Simulation summary

When a Zn atom (bonded to 4 O; 3.99 Å from the defect) at an O vacancy (charge 0; the missing O was bonded to 2 In and 1 Zn; nearest metals In at 1.5 Å, In at 1.9 Å, Zn at 2.1 Å, Zn at 3.6 Å and In at 3.6 Å) in amorphous In-Zn-O with In:Zn = 2:1 is calculated with LAK on r2SCAN geometries (remark: such values missed their lab check; a learned potential made the glass; includes a lasting rearrangement of the glass), the ⁶⁷Zn C_Q is 33.4 MHz.
When a Zn atom (neighbours O at 1.95, 1.96, 1.97 and 2.00 Å; nearest metal In at 3.02 Å; 2.5 Å from the defect) at interstitial H (charge +1; as a hydroxyl; nearest metals Zn at 2.5 Å, In at 2.6 Å, In at 2.6 Å, In at 3.3 Å and Zn at 3.4 Å) in amorphous In-Ga-Zn oxide (In:Ga:Zn = 4:1:1) is calculated with r2SCAN meta-GGA (remark: such values missed their lab check; a learned potential made the glass), the ⁶⁷Zn C_Q is 14.6 MHz and the electric field gradient asymmetry parameter is 0.66.
We ran HSE06 on r2SCAN geometries on a Zn atom (bonded to 4 O at 1.92 to 2.10 Å) in amorphous In-Zn-O with In:Zn = 1:1 (defect-free, quenched sample 5) (remark: such values missed their lab check; a learned potential made the glass) and found that its ⁶⁷Zn C_Q is 19.2 MHz.
When a Zn atom (bonded to 6 O; 3.56 Å from the defect) at an O vacancy (charge +2; the missing O was bonded to 2 In and 2 Zn; nearest metals Zn at 2.2 Å, In at 2.5 Å, Zn at 2.6 Å, In at 2.7 Å and Zn at 3.6 Å) in non-crystalline In–Ga–Zn oxide with [In]:[Ga]:[Zn] = 3:1:1 is calculated with r2SCAN meta-GGA (remark: such values missed their lab check; a learned potential made the glass), the ⁶⁷Zn C_Q is 14.9 MHz and the electric field gradient asymmetry parameter is 0.80.
When a Zn atom (bonded to 4 O; 3.37 Å from the defect) at an O vacancy with one H 2.6 Å away (charge -1; as H on metal; the missing O was bonded to 2 In and 2 Zn; the metals nearest to the vacant site are In at 1.6 Å, In at 1.9 Å, Zn at 2.6 Å, Zn at 2.7 Å and Zn at 2.9 Å) in non-crystalline In–Ga–Zn oxide with [In]:[Ga]:[Zn] = 5:1:6 is calculated with HSE06 on r2SCAN geometries (remark: such values missed their lab check; a learned potential made the glass; it may ionize in a larger cell; metals trap two of the electrons, and in HSE06 such forms are almost never as stable as charge +1), the ⁶⁷Zn C_Q is 19.1 MHz.
We ran r2SCAN meta-GGA on a Zn atom (bonded to 4 O at 1.89 to 2.05 Å) (the lower in coupling of 2 such) in amorphous Ga-Zn-O with Ga:Zn = 1:1 (defect-free, quenched sample 3) (remark: such values missed their lab check; a learned potential made the glass) and found that its ⁶⁷Zn C_Q is -23.2 MHz and its electric field gradient asymmetry parameter is 0.82.
We ran r2SCAN meta-GGA on a Zn atom (bonded to 4 O at 1.95 to 2.05 Å) in non-crystalline In–Ga–Zn oxide with [In]:[Ga]:[Zn] = 1:3:6 (defect-free, quenched sample 7) (remark: such values missed their lab check; a learned potential made the glass) and found that its ⁶⁷Zn C_Q is 18.7 MHz and its electric field gradient asymmetry parameter is 0.60.
We ran HSE06 on r2SCAN geometries on a Zn atom (bonded to 4 O; 2.68 Å from the defect) at interstitial H (charge +1; as a hydroxyl; nearest metals Zn at 2.3 Å, Zn at 2.4 Å, Zn at 2.6 Å, Zn at 2.7 Å and Zn at 2.8 Å) in amorphous In-Zn-O with In:Zn = 1:5 (remark: such values missed their lab check; a learned potential made the glass; includes a lasting rearrangement of the glass; the sign means little, as η is near 1) and found that its ⁶⁷Zn C_Q is 11.5 MHz.
We ran LAK on r2SCAN geometries on a Zn atom (with a share of the trapped electrons; neighbours O at 2.00, 2.01 and 2.03 Å; nearest metal Zn at 2.53 Å; 4.54 Å from the defect) at interstitial H (charge -1; as a hydroxyl; nearest metals Zn at 2.4 Å, Ga at 2.6 Å, Zn at 2.6 Å, Ga at 2.6 Å and Zn at 3.0 Å) in amorphous Ga-Zn-O with Ga:Zn = 1:2 (remark: such values missed their lab check; a learned potential made the glass; metals trap two of the electrons, and in HSE06 such forms are almost never as stable as charge +1) and found that its ⁶⁷Zn C_Q is 13.6 MHz and its electric field gradient asymmetry parameter is 0.80.
When a Zn atom (neighbours O at 1.97, 2.00 and 2.02 Å; H at 1.69 Å; nearest metal Zn at 2.91 Å; 1.69 Å from the defect) at an O vacancy holding one H (charge -1; as H on metal; the missing O was bonded to 2 Ga and 2 Zn; nearest metals Ga at 1.8 Å, Zn at 2.1 Å, Zn at 2.1 Å, Ga at 2.4 Å and Ga at 3.3 Å) in amorphous Ga-Zn-O with Ga:Zn = 2:1 is calculated with r2SCAN meta-GGA (remark: such values missed their lab check; a learned potential made the glass; metals trap two of the electrons; includes a lasting rearrangement of the glass), the ⁶⁷Zn C_Q is -15.9 MHz and the electric field gradient asymmetry parameter is 0.64.
When a Zn atom (bonded to 4 O; 3.95 Å from the defect) at an O vacancy (charge +2; the missing O was bonded to 1 Ga and 2 Zn; nearest metals Zn at 2.2 Å, Zn at 2.3 Å, Ga at 2.7 Å, Ga at 3.1 Å and Zn at 3.3 Å) in amorphous Ga-Zn-O with Ga:Zn = 1:5 is calculated with HSE06 on r2SCAN geometries (remark: such values missed their lab check; a learned potential made the glass; includes a lasting rearrangement of the glass), the ⁶⁷Zn C_Q is -27.5 MHz.
When a Zn atom (neighbours O at 1.89, 1.91 and 1.99 Å; H at 1.81 Å; nearest metal Ga at 2.96 Å; 1.8 Å from the defect) at an O vacancy holding one H (charge +1; as H on metal; the missing O was bonded to 2 In and 2 Zn; nearest metals Zn at 2.0 Å, In at 2.1 Å, In at 2.4 Å, Zn at 2.5 Å and Zn at 3.5 Å) in non-crystalline In–Ga–Zn oxide with [In]:[Ga]:[Zn] = 2:1:3 is calculated with HSE06 on r2SCAN geometries (remark: such values missed their lab check; a learned potential made the glass), the ⁶⁷Zn C_Q is 29.8 MHz and the electric field gradient asymmetry parameter is 0.87.
We ran HSE06 on r2SCAN geometries on a Zn atom (bonded to 4 O; 3.87 Å from the defect) at an O vacancy (charge +2; the missing O was bonded to 1 In, 1 Ga and 1 Zn; nearest metals Ga at 1.8 Å, Zn at 2.1 Å, In at 2.4 Å, Zn at 3.3 Å and In at 3.4 Å) in non-crystalline In–Ga–Zn oxide with [In]:[Ga]:[Zn] = 5:1:3 (remark: such values missed their lab check; a learned potential made the glass) and found that its ⁶⁷Zn C_Q is -19.0 MHz.
When a Zn atom (bonded to 4 O at 1.93 to 2.04 Å) in non-crystalline In–Ga–Zn oxide with [In]:[Ga]:[Zn] = 2:1:2 (defect-free, quenched sample 6) is calculated with r2SCAN meta-GGA (remark: such values missed their lab check; a learned potential made the glass), the ⁶⁷Zn C_Q is 21.0 MHz and the electric field gradient asymmetry parameter is 0.89.
When a Zn atom (bonded to 4 O at 1.96 to 2.01 Å) (the higher in coupling of 2 such) in amorphous In-Zn oxide (In:Zn = 1:2) (defect-free, quenched sample 6) is calculated with HSE06 on r2SCAN geometries (remark: such values missed their lab check; a learned potential made the glass), the ⁶⁷Zn C_Q is 33.2 MHz.
When a Zn atom (neighbours O at 1.92, 1.94 and 2.07 Å; H at 1.62 Å; nearest metal Zn at 2.73 Å; 1.62 Å from the defect) at an O vacancy holding one H (charge -1; as H on metal; the missing O was bonded to 1 In, 1 Ga and 2 Zn; nearest metals In at 2.0 Å, Zn at 2.0 Å, Zn at 2.1 Å, Ga at 2.2 Å and Zn at 3.4 Å) in non-crystalline In–Ga–Zn oxide with [In]:[Ga]:[Zn] = 1:1:2 is calculated with r2SCAN meta-GGA (remark: such values missed their lab check; a learned potential made the glass; metals trap two of the electrons, and in HSE06 such forms are almost never as stable as charge +1), the ⁶⁷Zn C_Q is 18.3 MHz and the electric field gradient asymmetry parameter is 0.14.
We ran r2SCAN meta-GGA on a Zn atom (bonded to 5 O; 3.91 Å from the defect) at an O vacancy with one H 4.1 Å away (charge -1; as H on metal; the missing O was bonded to 1 In and 3 Zn; the metals nearest to the vacant site are In at 1.4 Å, Zn at 1.8 Å, Zn at 2.1 Å, Zn at 2.7 Å and Zn at 3.3 Å) in amorphous In-Zn-O with In:Zn = 1:3 (remark: such values missed their lab check; a learned potential made the glass; it may ionize in a larger cell; metals trap two of the electrons, and in HSE06 such forms are almost never as stable as charge +1) and found that its ⁶⁷Zn C_Q is 19.8 MHz and its electric field gradient asymmetry parameter is 0.47.
We ran HSE06 on r2SCAN geometries on a Zn atom (bonded to 4 O; 3.41 Å from the defect) at an O vacancy holding one H (charge -1; as H on metal; the missing O was bonded to 2 Ga and 1 Zn; nearest metals Ga at 1.4 Å, Ga at 2.1 Å, Zn at 2.6 Å, Ga at 2.9 Å and Ga at 3.1 Å) in non-crystalline In–Ga–Zn oxide with [In]:[Ga]:[Zn] = 1:2:1 (remark: such values missed their lab check; a learned potential made the glass; it may ionize in a larger cell; metals trap two of the electrons, and in HSE06 such forms are almost never as stable as charge +1) and found that its ⁶⁷Zn C_Q is -39.1 MHz.
When a Zn atom (bonded to 4 O; 3.60 Å from the defect) at an O vacancy (charge 0; the missing O was bonded to 1 In, 1 Ga and 1 Zn; nearest metals Zn at 1.5 Å, Ga at 1.7 Å, In at 2.5 Å, In at 3.1 Å and Ga at 3.4 Å) in non-crystalline In–Ga–Zn oxide with [In]:[Ga]:[Zn] = 3:2:1 is calculated with HSE06 on r2SCAN geometries (remark: such values missed their lab check; a learned potential made the glass), the ⁶⁷Zn C_Q is 24.5 MHz.
When a Zn atom (neighbours O at 1.95, 2.05, 2.05 and 2.19 Å; H at 1.89 Å; nearest metal In at 3.06 Å; 1.89 Å from the defect) at an O vacancy holding one H (charge +1; as H on metal; the missing O was bonded to 3 In and 1 Zn; nearest metals In at 1.8 Å, In at 2.0 Å, Zn at 2.2 Å, In at 2.4 Å and In at 3.4 Å) in amorphous In-Zn-O with In:Zn = 5:1 is calculated with r2SCAN meta-GGA (remark: such values missed their lab check; a learned potential made the glass; includes a lasting rearrangement of the glass), the ⁶⁷Zn C_Q is 15.0 MHz and the electric field gradient asymmetry parameter is 0.80.
When a Zn atom (bonded to 4 O; 3.00 Å from the defect) at an O vacancy holding one H (charge -1; as H on metal; the missing O was bonded to 1 In, 1 Ga and 2 Zn; nearest metals Ga at 1.7 Å, Zn at 1.9 Å, In at 2.1 Å, Zn at 2.2 Å and Zn at 3.4 Å) in amorphous phase of InGaZnO4 (270 K/ps quench) is calculated with r2SCAN meta-GGA (remark: such values missed their lab check; a learned potential made the glass; metals trap two of the electrons, and in HSE06 such forms are almost never as stable as charge +1), the ⁶⁷Zn C_Q is 24.8 MHz and the electric field gradient asymmetry parameter is 0.78.
When a Zn atom (bonded to 3 O and 1 H; to 4 O without the defect; 1.81 Å from the defect) (the lower in coupling of 2 such) at an O vacancy holding one H (charge +1; as H on metal; the missing O was bonded to 1 In and 3 Zn; nearest metals Zn at 1.8 Å, Zn at 1.8 Å, Zn at 2.0 Å, In at 2.4 Å and Ga at 3.6 Å) in non-crystalline In–Ga–Zn oxide with [In]:[Ga]:[Zn] = 1:1:4 is calculated with HSE06 on r2SCAN geometries (remark: such values missed their lab check; a learned potential made the glass), the ⁶⁷Zn C_Q is -35.3 MHz.